Simulation summary

MgPd8In2 [C2/m, monoclinic] by r2SCAN meta-GGA -> volume 15.9 Å³ per atom
Pd2Au3In [Fddd, orthorhombic] by r2SCAN meta-GGA -> volume 17.0 Å³ per atom
LaYPtCu [Amm2, orthorhombic] by r2SCAN meta-GGA -> volume 23.5 Å³ per atom
Ba2Rh5Si4 [Fmmm, orthorhombic] by r2SCAN meta-GGA -> volume 18.8 Å³ per atom